{"compound": "tetragonal RuCaO₄", "space_group": "I4₁/a, No. 88", "method": "r2SCAN meta-GGA", "directional harmonic mean hole mass ⟨1/mh*⟩⁻¹ [m0]": 4.357, "largest single-site spin moment (m_max) [μB]": 0.906}
{"compound": "Ca3SnGe2Te6", "space_group": "P1", "method": "GGA-PBEsol", "directional harmonic mean hole mass ⟨1/mh*⟩⁻¹ [m0]": 0.152, "isotropic shear modulus μ (Hill approximation) [GPa]": 19.93, "modulus of elasticity (Hill average) [GPa]": 50.46, "maximum zone-centre vibrational frequency of the computational cell [cm⁻¹]": 186.1, "enthalpy of mixing ΔH_mix from the Pm end members CaGeTe₂ and CaSnTe₂ [meV atom⁻¹]": 0.806, "VRH Poisson's ratio": 0.266}
{"compound": "BeHg3S4", "space_group": "I-42m", "method": "GGA-PBEsol", "directional harmonic mean hole mass ⟨1/mh*⟩⁻¹ [m0]": 0.164, "isotropic shear modulus μ (Hill approximation) [GPa]": 23.05, "modulus of elasticity (Hill average) [GPa]": 62.17, "C11 [GPa]": 88.01, "C12 [GPa]": 59.09}
{"compound": "Bi3GaSe6", "space_group": "R3m", "method": "r2SCAN+D3(BJ)", "directional harmonic mean hole mass ⟨1/mh*⟩⁻¹ [m0]": 0.474}
{"compound": "trigonal RhMgKCl₆", "space_group": "P312, No. 149", "method": "r2SCAN meta-GGA", "remark": "doubtful", "directional harmonic mean hole mass ⟨1/mh*⟩⁻¹ [m0]": 4.357}
{"compound": "B4PAsSb2", "space_group": "Pmm2", "method": "HLE17", "directional harmonic mean hole mass ⟨1/mh*⟩⁻¹ [m0]": 0.256}
{"compound": "ScBiV2O8", "space_group": "I-4m2", "method": "r2SCAN meta-GGA", "directional harmonic mean hole mass ⟨1/mh*⟩⁻¹ [m0]": 1.139, "isotropic shear modulus μ (Hill approximation) [GPa]": 47.43, "modulus of elasticity (Hill average) [GPa]": 127.8, "maximum zone-centre vibrational frequency of the computational cell [cm⁻¹]": 912.9, "enthalpy of mixing ΔH_mix from the I41/amd end members BiVO₄ and ScVO₄ [meV atom⁻¹]": 34.40, "VRH Poisson's ratio": 0.347}
{"compound": "orthorhombic Zn₂BrCl₃", "space_group": "Fmm2, No. 42", "method": "r2SCAN+D3(BJ)", "remark": "doubtful", "directional harmonic mean hole mass ⟨1/mh*⟩⁻¹ [m0]": 2.257}